trigonal ordered Cd0.5Zn0.5Te in No. 156 | PBEsol | unit-cell parameter a 4.419 Å | c-axis length 7.320 Å | theoretical density 5.807 g/cm³ | average nearest-neighbour interatomic distance 2.678 Å | mean Zn–neighbor distance (4 nearest neighbors) 2.665 Å
rhombohedral ordered Ge0.75Si0.25 in No. 160, Sb dopant on a Ge site (next to 4 Ge), 1-in-21 replacement | r2SCAN | unit-cell parameter a 3.985 Å | c-axis length 19.57 Å | average distance from the impurity site to the 4 nearest atoms 2.631 Å | relative change in mean atomic volume 1.786 %
monoclinic ordered Ga0.75Al0.25N in No. 6, Ge dopant on a Ga site (site 1 of 3), 1-in-12 replacement | PBEsol | unit-cell parameter a 5.173 Å | b-axis length 3.173 Å | c-axis length 5.491 Å | average distance from the impurity site to the 4 nearest atoms 1.899 Å | relative change in mean atomic volume 1.176 %
trigonal CMoNNb in No. 156 | PBE | unit-cell parameter a 2.966 Å | c-axis length 5.523 Å